DFT results

At the r2SCAN+rVV10 level, antipolar Pbca-HfO2 with 9.38% of the host cations replaced by gallium and 9.38% by vanadium (stress-free, one quasi-random Hf26Ga3V3O64 cell) shows an effective coordination number of Ga of 5.2, a mean bond length of Ga of 2.001 Å, an effective coordination number of Hf of 6.8, a mean bond length of Hf of 2.126 Å, an effective coordination number of V of 4.6 and a mean bond length of V of 1.855 Å.